Calculated properties

Formula  Functional  Remark  Migration barrier of the pair of substitutional Al and a vacancy on Ru sites (along [0001]) [eV]  Migration barrier of the Al interstitial or interstitialcy (along [4-510]) [eV]
Al diffusion along the Σ7 (21-30)[0001] symmetric tilt grain boundary in hcp Ru  RPBE  the same calculation in r2SCAN missed its lab check; may depend on the cell's width  1.70  3.16